DFT results

- KTaO3/KTa0.25Nb0.75O3 on KTa0.25Nb0.75O3(001): a dielectric-dependent hybrid + SOC E_v(first layer) - E_v(second layer) -0.157 eV, calculated E_g(first layer) 3.77 eV, calculated E_g(second layer) 3.02 eV